Simulation summary

formula & symmetry & case & functional & remark & substitution energy [eV] \\
\hline
Ba2CuO3 & Immm, orthorhombic & point defect Re_Cu, 1 in 5 & GGA-PBEsol & - & -0.59 \\
1T-SiTe2 & - & point defect Pd_Si, 1 in 9 & r2SCAN+rVV10 & - & -1.49 \\
CaTi2O4 & Cmcm, orthorhombic & point defect Sc_Ca, 1 in 6 & MS0 & doubtful: it includes the strain energy of another functional's geometry & 0.55 \\
As2Se5 & Fdd2, orthorhombic & point defect I_Se (next to 1 As and 1 Se), 1 in 20 & LDA & doubtful: it includes the strain energy of another functional's geometry & -0.13 \\
NbWMoCu & F-43m, cubic & point defect Co_Cu, 1 in 8 & SevenNet-0 (machine-learned potential) & - & -0.54 \\
MgCu2Zn4 & I4/mmm, tetragonal & point defect In_Mg, 1 in 4 & vdW-DF3-opt1 & - & 0.82 \\
TiNb2Mo5 & I4/mmm & Hf substituting for Ti, 1 in 4 & HSE & - & 0.42 \\
nevskite (BiSe) & - & point defect Cd_Bi (site 2 of 3), 1 in 18 & mBEEF & doubtful: it includes the strain energy of another functional's geometry & -0.40 \\